crystal; space group; case; functional; remark; ionization potential [eV]
Bi₅SbSe₃Te₆; -; neutral Te monovacancy (site 5 of 6) in a sheet, 30-atom cell; LDA; doubtful; 4.97
AuGeLaSr; F4̄3m; (110) surface, 5.3 Å film; HISS+SOC; -; 3.10
Cd₃SeTe₄Zn₂; Imm2; (100) surface, 8.8 Å film; HISS; -; 6.01
PbAl2TiO6; C2/c; (001) surface, 8.3 Å film; r2SCAN; -; 6.05
Cl₂O₄Sr; Ccce; sheet, 1 layer; PBEsol+D3; -; 4.76
BaAg2SnS2Se2; C2; (100) surface, 8.2 Å film; mBEEF; -; 5.54
Ca₅MgS₆; C2/m; (010) surface, 17.7 Å film; LDA; -; 4.61
PtSnS; Pca21; (100) surface, 15.3 Å film; HSE12; -; 5.07
CdHgZn2Te4; Cm; (010) surface, 11.1 Å film; r2SCAN; -; 5.40
rocksaline MgMoN₂; -; (112̄0) surface, 7.2 Å film; r2SCAN; -; 3.65
AlAs₅B₂Ga₂; Cm; (010) surface, 3.7 Å film; HISS; -; 6.15
HfZrO4; Pc; (010) surface, 10.1 Å film; PBEsol; -; 7.10